| compound | symmetry | system | method | remark | result |
|---|---|---|---|---|---|
| SnPd₂Ca | No. 12 | - | HSE | - | D(E) averaged from about 0.4 eV below to about 0.4 eV above E_F 0.400 states/eV per atom |
| calcium nitride fluoride | No. 166 | - | PET-OMAD-S (machine-learned potential) | - | average volume per atom 15.0 Å3/atom |
| NbTaK₂O₆ | No. 44 | +2% biaxial strain in (010), no Poisson relaxation | GGA-PBEsol | without LO-TO splitting | ω_max(Γ) 870 cm^-1 |
| MgBa₂F₆ | No. 164 | - | GGA-PBEsol | - | CBM effective mass 0.83 m0 |
| In₂RhLi | No. 225 | - | HSE | without LO-TO splitting | ω_max(Γ) 345 cm^-1 |
| SnInAg₂Sb₂ | No. 160 | - | PET-OMat-S (machine-learned potential) | - | formation energy per atom 0.04 eV per atom |
| strontium carbonate | No. 160 | uniaxial strain ∥ [0001]: -0.75% | r²SCAN | - | E(ε) − E(0) 0.199 meV atom⁻¹; tension-positive uniaxial stress -0.322 GPa |
| AuNa2Ag | I-4m2 | - | GGA-PBEsol | doubtful: the cell and its end members may not have kept one structure | mixing energy relative to AuAg₃ and AuNa₃ in the I4/mmm structure -8.916 meV atom⁻¹ |
| Sr2CaInC | P4/mmm | - | r²SCAN | - | density 3.745 g/cm^3; mean nearest-neighbour distance 2.859 angstrom; lattice parameter a 5.450 angstrom; c-axis length 5.109 angstrom; average C-site bond length (6 nearest neighbors) 2.668 angstrom |
| SrLa2HfO6 | R3 | - | GGA-PBEsol | - | static dielectric constant ε_0 18.9 |
| PdHfBa₂O₆ | No. 225 | - | r²SCAN | - | density 8.020 g/cm^3; mean nearest-neighbour distance 2.196 angstrom; lattice parameter a 8.158 angstrom; average Hf-site bond length (6 nearest neighbors) 2.060 angstrom |
| AgNaF₂ | No. 194 | - | r2SCAN+rVV10 | - | median energy of optical excitations 9.676 eV |
| PdCo₂FeN | No. 123 | [110], [001] shear strain component = +1.12% | r²SCAN | without LO-TO splitting | ω_max(Γ) 661 cm^-1 |
| AgCd2GaSe4 | I-42m | - | r2SCAN+D3(BJ)-ATM | doubtful: it includes the strain energy of another functional's geometry | formation energy per atom -0.63 eV per atom |
| AlCu₂Ta | No. 123 | - | GGA-PBEsol | without LO-TO splitting | ω_max(Γ) 296 cm^-1 |
| MoNaCl₆ | No. 148 | uniaxially strained by +3% along [0001], zero transverse strain | r²SCAN | - | net magnetic moment μ 0.12 μB per atom |
| BiLiRb₂Cl₆ | No. 225 | - | GW (G0W0@r2SCAN) | - | calculated minimum vertical band gap 6.215 eV |
| InFrSe₂ | No. 166 | - | r²SCAN | - | lowest zone-centre optic mode frequency (negative when imaginary) 42.60 cm^-1; mean high-frequency relative permittivity 6.429; directionally averaged long-wavelength refractive index 2.536 |
| BeMgSi2As4 | I-42m | - | GGA-PBEsol | - | m_h* (harmonic average over directions) 0.194 m0; isotropic shear modulus μ (Hill approximation) 38.94 GPa; E_VRH 98.99 GPa; single-crystal elastic constant C11 108.3 GPa; single-crystal elastic constant C12 54.89 GPa |
| iron monoboride | No. 63 | [100], [001] shear strain component = +6.75% | PBEsol+DMFT | - | maximum long-time d-shell magnetic moment in the paramagnetic phase 0.979 μ_B; highest instantaneous on-site magnetic moment of the d electrons 1.923 μ_B; m*/m_band 2.711 |
| SrYZn2Ga2 | P-3m1 | - | LDA | - | average volume per atom 20.9 Å3/atom |
| Ruddlesden-Popper rubidium tetrachlorocadmate | - | - | vdW-DF-cx | - | calculated minimum vertical band gap 3.619 eV |
| Ga₂AlInAs₂Sb₂ | No. 6 | - | PET-OMAD-S (machine-learned potential) | - | isotropic shear modulus μ (Hill approximation) 27.08 GPa; E_VRH 69.53 GPa; max. Γ phonon freq. (computed cell) 327.4 cm^-1; mixing energy relative to InGa₃As₂Sb₂ and InAl₃As₂Sb₂ in the Pm structure 1.950 meV atom⁻¹; Poisson's ratio (Voigt–Reuss–Hill average) 0.284; H_V (empirical estimate) 4.088 GPa |
| In₂K₂CsI₅ | No. 12 | - | PET-MAD-S 1.6 (machine-learned potential) | - | isotropic shear modulus μ (Hill approximation) 5.27 GPa; E_VRH 13.56 GPa; max. Γ phonon freq. (computed cell) 113.5 cm^-1; mixing energy relative to Cs₃In₂I₅ and K₃In₂I₅ in the C2/m structure 3.312 meV atom⁻¹; Poisson's ratio (Voigt–Reuss–Hill average) 0.287; longitudinal wave speed c_L in a polycrystal 2.138 km/s |